| crystal | space group | system | functional | result |
|---|---|---|---|---|
| double perovskite LiLa$_2$NbO$_6$ | - | - | HSE06 | calculated bandgap 5.09 eV |
| Ca$_2$ReO$_4$ | I4/mmm, No. 139 | on the lattice of Ca2MnO4 | WC | N(E) within ~0.2 eV of E$_F$ 0.226 states/eV per atom |